DFT results

interfacial Si hop in Si(110)/SiO2 (model B, path O-Si⁴⁺-O around site 9, θ(Si-O-Si) = 130°, 122°) by HSE06 (VASP, on relaxed structures, cutoff ev: 600, mesh: 4) -> formation energy with respect to the atom in crystalline silicon 3.94 eV